Computed values

Ge1 Rh1 V1 (Pnma)
functional: r²SCAN
shear modulus: 78 GPa
Young's modulus (Y): 203 GPa

Re2 V1 (P-3m1), non-spin-polarized
functional: r²SCAN
shear modulus: 154 GPa
Young's modulus (Y): 401 GPa

Th2ReOs3 (P63/mmc)
functional: r²SCAN
shear modulus: 28 GPa
Young's modulus (Y): 81 GPa

Bi1 Nb1 O6 Si1 (P312)
functional: r²SCAN
shear modulus: 64.7 GPa
Young's modulus (Y): 172 GPa

B4 Ir4 La1 Pb1 (F222)
functional: r²SCAN
shear modulus: 55 GPa
Young's modulus (Y): 151 GPa

MgZr2Cu3 (P-3m1)
functional: GGA-PBE
shear modulus: 37.9 GPa

Cd1 Ge1 Te4 Tl2 (I-42m)
functional: r2SCAN+rVV10
shear modulus: 13 GPa
Young's modulus (Y): 35 GPa

EuRe4Si2 (Cmmm)
functional: GGA-PBE
shear modulus: 94 GPa
Young's modulus (Y): 236 GPa

F2 O6 P2 Th1 (P2_1/c)
functional: r2SCAN+rVV10
shear modulus: 26 GPa
Young's modulus (Y): 63 GPa

Co1 P1 Re1 (Pnma), non-spin-polarized
functional: r²SCAN
shear modulus: 109 GPa
Young's modulus (Y): 292 GPa

Au1 Cs1 S3 (P2_1/c)
functional: r2SCAN+rVV10
shear modulus: 7 GPa
Young's modulus (Y): 18 GPa

LiNi2In (Fm-3m)
functional: r²SCAN
shear modulus: 36 GPa
Young's modulus (Y): 98 GPa

Bi2 K1 La1 Li2 (P-3m1)
functional: r²SCAN
shear modulus: 20.3 GPa
Young's modulus (Y): 47.3 GPa

Al1 Re1 (Pm-3m)
functional: r²SCAN
shear modulus: 65 GPa
Young's modulus (Y): 178 GPa

Ru2 Sm5 (C2/c)
functional: GGA-PBE
shear modulus: 22.6 GPa
Young's modulus (Y): 60 GPa

Ag1 Au1 La1 (Imm2)
functional: r²SCAN
shear modulus: 15 GPa
Young's modulus (Y): 41 GPa

Al1 F2 H1 O1 (Cmm2)
functional: r²SCAN
shear modulus: 28 GPa
Young's modulus (Y): 73 GPa

Mn2Ni2Cu (I4mm)
functional: r²SCAN
shear modulus: 75.1 GPa
Young's modulus (Y): 195 GPa

CoAuCl3 (R-3c)
functional: r²SCAN
shear modulus: 20 GPa
Young's modulus (Y): 53 GPa

Ag1 Au1 O2 Pb1 (C2/c)
functional: r2SCAN+rVV10
shear modulus: 20 GPa
Young's modulus (Y): 53 GPa

chalcopyrite NaPN2 (I-42d)
functional: r²SCAN
shear modulus: 92.6 GPa
Young's modulus (Y): 228 GPa

B2 K1 O6 V1 (R-3)
functional: r2SCAN+rVV10
shear modulus: 41 GPa
Young's modulus (Y): 102 GPa

In2 Ni1 Sn1 (P-3m1)
functional: r²SCAN
shear modulus: 40 GPa
Young's modulus (Y): 101 GPa

ThCr2Si2-type BaRu2As2
functional: r²SCAN
shear modulus: 42 GPa
Young's modulus (Y): 108 GPa